| crystal | symmetry | functional | result |
|---|---|---|---|
| Cs2TlIBr2 | I4/mmm | hybrid DFT (HSE06) | calculated band gap 3.5 eV |
| Ag₂KCl₃ | Cmcm, orthorhombic | r2SCAN+rVV10 shifted to the HSE06 gap | refractive index at 589 nm (along a) 1.76; refractive index at 589 nm (along b) 1.83; refractive index at 589 nm (along c) 1.78 |